{"compound": "L10 NiPt", "space_group": "P4/mmm, No. 123", "method": "DFT-LDA", "mean distance to the nearest neighbour [Å]": 2.576, "lattice constant a [Å]": 2.673, "lattice constant c [Å]": 3.500, "shortest distance from Pt to another atom [Å]": 2.576}
{"compound": "FePtNi6", "space_group": "P4/mmm", "system": "+4.5% biaxial strain in the (001) plane", "method": "DFT (PBEsol)", "volume [Å³ per atom]": 11}
{"compound": "ordered Zr0.25Ti0.75Si0.5Ge0.5", "space_group": "Pmmm, No. 47", "method": "PET-MAD-S 1.6 (machine-learned potential)", "formation energy [eV per atom]": -0.5}
{"compound": "ordered Ba0.5Sr0.5F2", "space_group": "P4/nmm, No. 129", "method": "SevenNet-0 (machine-learned potential)", "volume [Å³ per atom]": 19}
{"compound": "MgHgZnS3", "space_group": "P3m1, No. 156", "system": "under biaxial strain of -0.8% in the (0001) plane", "method": "DFT (PBEsol)", "lattice constant a [Å]": 3.939, "lattice constant c [Å]": 9.880, "density [g/cm³]": 4.834, "mean distance to the nearest neighbour [Å]": 2.397, "shortest distance from Mg to its first shell of neighbours [Å]": 2.425, "longest distance from Mg to its first shell of neighbours [Å]": 2.432}
{"compound": "CuSbF4", "space_group": "Cmmm, No. 65", "system": "under 8 GPa", "method": "DFT (PBE)", "remark": "doubtful", "density of states within about 0.2 eV of the Fermi level [states/eV per atom]": 0.394}
{"compound": "spinel Ni3O4", "method": "DFT (PBEsol)", "remark": "without LO-TO splitting", "highest zone-center phonon [cm⁻¹]": 650}
{"compound": "IrNi3Si4", "space_group": "Pm, No. 6", "system": "under biaxial strain of +0.75% in the (010) plane", "method": "rSCAN", "density of states within about 0.2 eV of the Fermi level [states/eV per atom]": 0.252}
{"compound": "Na2Bi2SO3", "space_group": "Imm2, No. 44", "method": "HSEsol", "calculated band gap [eV]": 2.1}
{"compound": "ordered Mg0.75Zn0.25O", "space_group": "Pm-3m, No. 221", "method": "DFT (PBEsol)", "volume [Å³ per atom]": 9}
{"compound": "Ag6InSn", "space_group": "P4/mmm, No. 123", "method": "DFT (PBE)", "lattice constant a [Å]": 4.289, "lattice constant c [Å]": 8.356, "density [g/cm³]": 9.513, "mean distance to the nearest neighbour [Å]": 2.989}
{"compound": "Cd4HgSe5", "space_group": "P3m1", "system": "P3m1 order with 20% unlike pairs", "method": "MACE-MPA-0+D3(BJ) (machine-learned potential)", "formation energy [eV per atom]": -0.5}
{"compound": "Pb3S2Se", "space_group": "P-3m1", "system": "-1% biaxial strain in the (0001) plane", "method": "DFT (PBEsol)", "volume [Å³ per atom]": 26}
{"compound": "Ge2Sb2SeTe4", "space_group": "Cm", "method": "DFT (PBEsol)", "volume [Å³ per atom]": 29}
{"compound": "Mn2Pd3Ag3", "space_group": "I4mm, No. 107", "system": "+0.75% [001] uniaxial strain", "method": "DFT (PBE)", "density of states within about 0.2 eV of the Fermi level [states/eV per atom]": 0.341, "spin polarisation near the Fermi level [%]": -7.94, "largest spin moment on one atom [μB]": 4.016, "energy relative to the unstrained cell [meV/atom]": 0.160, "uniaxial stress, positive in tension [GPa]": 0.646}
{"compound": "CdHgSTe", "space_group": "P3m1", "system": "+1% uniaxial strain along [0001], other dimensions held", "method": "Stillinger-Weber (force field)", "energy relative to the unstrained cell [meV/atom]": 0.763, "uniaxial stress, positive in tension [GPa]": 0.839}
{"compound": "AuO2", "space_group": "I41/amd", "method": "WC", "remark": "doubtful: it includes the strain energy of another functional's geometry", "formation energy [eV per atom]": 0.3}
{"compound": "tetragonal CsAuBr3 perovskite", "method": "DFT (PBE)", "volume [Å³ per atom]": 37}
{"compound": "VMoN2", "space_group": "P6_3/mmc, No. 194", "method": "HSE06 hybrid DFT", "calculated band gap [eV]": 0.0}
{"compound": "Al3As2Sb", "space_group": "P3m1, No. 156", "system": "+1% equibiaxial strain in (0001), other strain components zero", "method": "r2SCAN+D3(BJ)", "electron effective mass [electron masses]": 0.21}
{"compound": "GeSi2O6", "space_group": "C222, No. 21", "system": "under biaxial strain of -1% in the (100) plane", "method": "DFT (PBEsol)", "energy relative to the unstrained cell [meV/atom]": 1.720, "mean in-plane stress, positive in tension [GPa]": -1.671}
{"compound": "WReS2Te2", "space_group": "P-6m2, No. 187", "system": "constrained to the TiReS2Te2 lattice", "method": "PBE+D3(BJ)", "density of states within about 0.2 eV of the Fermi level [states/eV per atom]": 0.588}
{"compound": "PbTiN2", "space_group": "P4/nmm", "method": "B3LYP", "calculated smallest direct gap [eV]": 1.769}
{"compound": "NaZn2", "space_group": "P6/mmm, No. 191", "method": "revPBE", "density of states within about 0.2 eV of the Fermi level [states/eV per atom]": 0.325, "mean Fermi velocity [10⁵ m/s]": 10.02, "shear modulus (Hill average) [GPa]": 23.69, "Young's modulus (Hill average) [GPa]": 58.62, "elastic constant C11 [GPa]": 81.89, "elastic constant C12 [GPa]": 16.85}